Formula; System; Method; Remark; Onset energy of the oxygen K-edge NEXAFS spectrum at the 0.25 Mb level [eV]; O K-edge XAS centroid (528–548 eV) [eV]; X-ray absorption peak energy Ep (O K edge, 1st of 2 peaks) [eV]; O K-edge absorption peak energy (2nd of 2 peaks) [eV]
a-InGaZnO4 obtained at a quenching rate of 3 K ps⁻¹; O atom (neighbours Ga at 1.82 Å (which has 4 O), Zn at 2.04 Å (4 O), In at 2.14 Å (6 O), Zn at 2.24 Å (4 O)), quenched sample no. 3, free of defects, convolved with a 1 eV broadening function, energies calibrated on the observed peak of ZnO; r2SCAN with a full core hole; "such values missed their lab check; a learned potential made the glass"; 532.48; 538.58; 534.5; 543.6